* an O vacancy near the interface of SiO2 on the polar faces of Al0.25Ga0.75N, 5.9 Å into the amorphous SiO2 from interface 1, the metal face, (0001), of Al0.25Ga0.75N against SiO2, total charge 0, reaction: among the atoms of Si-Si + H2, a step that breaks H-H and forms Si-H and Si-H: HSE06 + transition-state theory with a kT/h prefactor (remark: one path at one site in one model; a more direct path may be much lower; may include a change elsewhere in the stack; the reactants have a lower arrangement; not checked against measurements) common logarithm of the forward rate coefficient in s⁻¹, with zero-point correction, at 125 °C -6.5, common logarithm of the forward rate coefficient in s⁻¹, with zero-point correction, at 400 °C 1.7
* a C dangling bond (backed by three Si, a C adatom over a second-layer C) near the interface of nitrided SiO2 on the polar faces of 4H-SiC, 0.5 Å into the amorphous SiO2 from interface 1, the Si face, (0001), of 4H-SiC against nitrided SiO2, total charge 0, reaction: C-H → bare C + H in a nearby bond: HISS + transition-state theory with a kT/h prefactor (remark: one path at one site in one model; more than one step, with one saddle converged; a lower spin state wasn't relaxed; the same calculation in HSE06 missed its lab check) common logarithm of the forward rate coefficient in s⁻¹, with zero-point correction, at 125 °C -58.2, common logarithm of the forward rate coefficient in s⁻¹, with zero-point correction, at 400 °C -28.9
* an O vacancy near the interface of monoclinic HfO2(001) on amorphous SiO2, 0.6 Å into the amorphous SiO2 from interface 2, total charge +1, reaction: H in the O vacancy → the vacancy + H on a nearby anion: HISS + transition-state theory with a kT/h prefactor (remark: one path at one site in one model; not checked against measurements) common logarithm of the forward rate coefficient in s⁻¹, with zero-point correction, at 125 °C -23.1, common logarithm of the forward rate coefficient in s⁻¹, with zero-point correction, at 400 °C -8.2
* O dangling bond (backed by two Al) near the interface of amorphous Al2O3 on monolayer MoS2, 2.1 Å into the amorphous Al2O3 from interface 2, total charge 0, reaction: O-H → bare O + H on a nearby anion: RPBE + transition-state theory with a kT/h prefactor (remark: one path at one site in one model; not checked against measurements) common logarithm of the forward rate coefficient in s⁻¹, with zero-point correction, at 125 °C -3.0, common logarithm of the forward rate coefficient in s⁻¹, with zero-point correction, at 400 °C 3.7, log10 of the ZPE-corrected reverse rate constant in s⁻¹ at 125 °C 7.9, log10 of the ZPE-corrected reverse rate constant in s⁻¹ at 400 °C 10.2